{"compound": "orthorhombic MgZnO2", "space_group": "Pmc21, no. 26", "system": "substitutional Ga impurity at the Mg site, atomically ordered alloy, each species in equilibrium with its pure elemental phase", "method": "rev-vdW-DF2 with HSE06 band edges", "remark": "not checked against measurements", "defect formation energy at mid-gap [eV]": 0.80, "stable charge state q at midgap EF [e]": 1}
{"compound": "vitreous Nb2O5", "system": "reaction Nb-O + HCl → Nb-Cl + H-O of one molecule with one Nb-O bond, one representative site, d(Nb–O) = 1.94 Å, ∠Nb–O–Nb = 166°, attacked Nb bound to 7 O, leaving O to 2 Nb", "method": "PBE0-D3(BJ) on r2SCAN+rVV10 geometries", "remark": "a learned potential made the glass; the molecule falls apart with no barrier; the attacked bond doesn't fully break", "calculated supercell band gap at Γ in the product state [eV]": 4.24}
{"compound": "gas-phase abstraction Hf(N(CH3)2)3Cp + CH3 → Hf(CH3NCH2)(N(CH3)2)2Cp + CH4", "method": "transition-state theory with Eckart tunneling on ωB97M-V//ωB97X-D3(BJ)", "remark": "not checked against measurements", "decadic logarithm of the fraction of reactive collisions in the infinite-pressure limit at 100 °C": -8.5, "decadic logarithm of the fraction of reactive collisions in the infinite-pressure limit at 200 °C": -7.7, "decadic logarithm of the fraction of reactive collisions in the infinite-pressure limit at 300 °C": -7.2, "decadic logarithm of the fraction of reactive collisions in the infinite-pressure limit at 400 °C": -6.7}
{"compound": "bare surface of amorphous InGaZnO4", "system": "reaction SiH2Cl2 → SiH2Cl* + Cl* (dissociative adsorption), slab area 1.16 nm² per cell", "method": "r2SCAN+rVV10", "remark": "not checked against measurements; one patch of a glass that a learned potential made", "energy change on reactant adsorption (adsorbed minus separated) [eV]": -1.19}
{"compound": "cubic copper (Cu)", "space_group": "Fm-3m, no. 225", "system": "Pd impurity on the (100) surface, stepped (9 -1 1) surface without reconstruction, 11.4 Å terraces, steps parallel to [011], one first-layer Cu at the bottom of the step replaced by Pd every 7.6 Å along the step", "method": "GGA-PBEsol", "height h above the ideal (unrelaxed) step edge [Å]": -1.64, "in-plane offset Δx from the unrelaxed step edge in the step-down direction [Å]": 1.35, "shortest palladium-copper distance [Å]": 2.53}
{"compound": "B3 aluminum monophosphide", "system": "substitutional Pd impurity at the Al site", "method": "r2SCAN with HSE06 band edges", "remark": "less sure for a partly filled d or f shell", "(+1/0) charge transition level above the VBM [eV]": 0.68, "(+1/0) charge transition level below the CBM [eV]": 1.60, "(0/−1) charge transition level above the VBM [eV]": 1.22, "(0/−1) charge transition level below the CBM [eV]": 1.06}
{"compound": "hydroxylated α-Al2O3(0001) surface with 15.3 bridging OH groups per nm²", "system": "band of the O-H stretch of hydrogen-bonded OH bonded to two Al (the higher in wavenumber of 2 such; one mode per cell) at the reacting site after the step O-SiMe3* + AlMe3 → O-AlMe2* + SiMe4 (earlier: SiMe3(NMe2) binds at O-H and loses NMe2 as HNMe2), supercell cross-section 1.4 nm²", "method": "rev-vdW-DF2", "remark": "such values missed their lab check in r2SCAN+rVV10; the product may have lower forms", "harmonic vibrational frequency [1/cm]": 3701}
{"compound": "gaseous GaH2(NH3)", "system": "name: amminedihydridogallium", "method": "binary-encounter-Bethe (BEB) theory on G0W0 levels//ωB97X-D3(BJ)", "remark": "not checked against measurements", "total EI cross section (8 eV) [Å²]": 0.350, "total EI cross section (10 eV) [Å²]": 0.821, "total EI cross section (12 eV) [Å²]": 1.49, "total EI cross section (15 eV) [Å²]": 2.55, "total EI cross section (20 eV) [Å²]": 4.13, "total EI cross section (30 eV) [Å²]": 6.24}
{"compound": "reaction Mo(Cp)* → Mo* + (Cp)* on Mo/Si-terminated tetragonal MoSi2(110)", "method": "r2SCAN+rVV10//rev-vdW-DF2", "remark": "this method puts whole depositions too far uphill", "energy of reaction with all species adsorbed separately [eV]": 1.94}
{"compound": "Si-doped InAlP2 (P-4m2, 6.25% of Al sites substituted, 6.8×10²⁰ cm⁻³)", "system": "ordered alloy, neutral dopants in a periodic supercell, undoped r2SCAN lattice parameters, without SOC", "method": "TASK on r2SCAN geometries", "remark": "not checked against measurements", "undoped-host energy of the Γ–Z conduction valley 0.21 of the way from Γ toward Z, measured from the CBM [eV]": 0.108, "doped-minus-undoped energy of the conduction valley at 0.21 of the way from Γ to Z relative to the conduction band edge [eV]": -0.038, "energy of the R conduction valley above the CBM, undoped host [eV]": 0.103, "doped-minus-undoped energy of the conduction valley at R relative to the conduction band edge [eV]": -0.001}
{"compound": "monoclinic ZrO2", "space_group": "P21/c", "system": "Ge on Zr's site next to Sr on Zr's site, charge -1, spin 1/2, about C1 symmetry, nucleus: Sr with 7 O at 2.29 to 2.57 Å, part of the defect, 4.45 Å from the atom with the most spin", "method": "DD-PBE0 on HSE06 geometries", "remark": "this charge is never the stable one", "local spin population from Voronoi analysis [electrons]": 0.008}
{"compound": "HfSSe/HfS2 heterobilayer (top/bottom) in AbC/AcB stacking, upper layer Se-Hf-S bottom to top", "system": "stacking sequence read from the bottom up, capital letters denote anions, lattice-matched by strain", "method": "optB86b-vdW", "remark": "not checked against measurements", "VBM relative to the vacuum level above [eV]": -5.790, "conduction band minimum relative to the top vacuum level [eV]": -5.220}
{"compound": "monoclinic gallium sesquioxide", "system": "S-Zn pair (S_{O}–Zn_{Ga}), lowest-energy configuration for each charge state", "method": "DD-r2SCAN", "remark": "not checked against measurements", "V_rel (q = +1, EF = VBM) [Å3]": 12.3, "Ω_rel for q = +1 with EF at the conduction-band minimum [Å3]": 19.5, "strain derivative of the defect formation energy, dE_f/dε, for biaxial tension in the (001) plane, q = +1, EF at the VBM [meV/%]": -140, "dE^f/dε under [100] uniaxial tension, charge state +1, EF = EV [meV/%]": 16}
{"compound": "Co interstitial in a-Ga2O3", "system": "lowest-energy site per supercell, averaged over supercells", "method": "DD-PBE0 on r2SCAN geometries", "remark": "not checked against measurements; a learned potential made the glass; this method may prefer other sites", "(+3/+2) charge transition level above the VBM [eV]": 1.71}
{"compound": "monoclinic P21/c Hf0.5Zr0.5O2 co-doped with Sc (12.5%) and W (6.25%) on the cation sublattice", "system": "stress-free, Hf13Zr13Sc4W2O64 SQS supercell, one configuration", "method": "r2SCAN+rVV10", "remark": "not checked against measurements", "Hill bulk modulus, BH [GPa]": 170, "modulus of rigidity (Hill average) [GPa]": 95}
{"compound": "gaseous Ru(CO)(NH3)", "system": "name: ammine(carbonyl)ruthenium", "method": "binary-encounter-Bethe (BEB) theory on G0W0 levels//ωB97X-D3(BJ)", "remark": "not checked against measurements", "total EI cross section (50 eV) [Å²]": 15.0, "total EI cross section (70 eV) [Å²]": 15.6, "total EI cross section (100 eV) [Å²]": 15.1, "total EI cross section (200 eV) [Å²]": 12.1, "total EI cross section (500 eV) [Å²]": 7.24, "total EI cross section (1000 eV) [Å²]": 4.41}
{"compound": "bromellite (beryllium monoxide)", "system": "B-B pair (B_{Be}–B_{Be}), charge 0, C1 symmetry, atom: the defect's B with the shorter distance to its nearest O, with 3 O and 1 B as neighbours", "method": "r²SCAN", "highest local vibrational mode (LVM) frequency with only this atom allowed to move [1/cm]": 1000, "second-highest vibrational wavenumber from the single-atom partial Hessian (all other atoms frozen) [1/cm]": 763, "single-atom vibrational frequency in the softest direction with all other atoms frozen [1/cm]": 676}
{"compound": "reaction Ru(PhEt)(chd)* → Ru(chd)* + PhEt* on Ru(10-15) precovered with 5.9 O per nm²", "system": "1.69 nm² cell, PhEt: ethylbenzene, chd: 1,3-cyclohexadiene", "method": "harmonic transition-state theory on RPBE//rev-vdW-DF2", "remark": "a bond is so stretched that an adsorbate may be little more than its pieces; the layer rearranges into a higher form than its reference, and a lower one may exist; the search may have missed a lower arrangement of the layer; may be too fast, as any rise to the separated fragments isn't counted; the reactant is unbound in this method, so this means little", "lg(k_fwd/s⁻¹) at 200 °C": 13.0, "lg(k_fwd/s⁻¹) at 300 °C": 13.1, "lg(k_fwd/s⁻¹) at 400 °C": 13.1}
{"compound": "elementary step Rh(PF3)2(ads) → Rh(PF3)(ads) + PF3(ads) on MnP-structured RhSi(011) (cell axes b < a < c) terminated by Si, at Si precoverage of 12.6 nm⁻²", "system": "cell cross-section 1.58 nm^2", "method": "r2SCAN+rVV10//rev-vdW-DF2", "remark": "the same calculation in rev-vdW-DF2 missed its lab check on clean surfaces' barriers; the barrier may be too high, as the path starts above the reactants' lowest state; the search may have missed a lower arrangement of the layer", "ETS − EIS, with the adsorbed reactant as initial state [eV]": 0.58, "ETS − E(separately adsorbed products) [eV]": 0.72, "ETS(covered) − ETS(clean), both relative to the gas phase [eV]": -0.73}
{"compound": "interstitial H at the coincidence interface of C54 TiSi2(001) with N-terminated wurtzite AlN(000-1)", "system": "0.79 nm² per solute atom, 4:9 coincidence of surface unit cells, 0.1° in-plane rotation, strain in AlN of 2.5% and 1.9%, a-axis shortest and c-axis longest", "method": "RPBE", "remark": "not checked against measurements; an idealized interface, with no sites tried inside the AlN", "E_seg,min (bulk interstitial reference in TiSi2, negative = bound) [eV]": -0.70}
{"compound": "Ni-site La in amorphous Ni50Zr50", "system": "site-averaged", "method": "RPBE on r2SCAN geometries", "remark": "not checked against measurements; a learned potential made the glass; some hops differ from the host atom's; only 2 sites gave a value; sites were chosen for an easy hop of the host's atom", "impurity–vacancy binding energy with a neighboring V_Ni (positive values mean attraction) [eV]": 0.93}
{"compound": "CH3CH2CH3* dissociation to CH3CH2CH2* + H* on the Ti5Si3(0001) surface exposing both Si and Ti", "method": "rev-vdW-DF2", "remark": "not checked against measurements; the program warned about an electronic state", "energy of reaction with all species adsorbed separately [eV]": -1.89}
{"compound": "third intermediate in the aqueous cleavage of the Si-Si bond of SiF3-SiH2PH2 (a cluster model of phosphorus-doped silicon) by HF2⁻", "system": "3 further explicit waters, etchant at 1 mol/L, associative path; at this point: with the bond broken and a new group on the center", "method": "ωB97M-V/SMD//B3LYP-D4", "partial charge on the central Si from IAO population analysis [e]": 2.10, "net atomic charge of the leaving Si from IAO population analysis [e]": -0.19}
{"compound": "surface reaction Si2H6* → SiH3SiH2* + H* on CoSi (100), Co/Si-terminated, carrying 1.9 Cp per nm² beforehand", "system": "cell cross-section 1.56 nm^2", "method": "harmonic transition-state theory on RPBE//rev-vdW-DF2", "remark": "it may split as it lands", "lg(k_fwd/s⁻¹) at 200 °C": 10.9, "lg(k_fwd/s⁻¹) at 300 °C": 11.3, "lg(k_fwd/s⁻¹) at 400 °C": 11.6}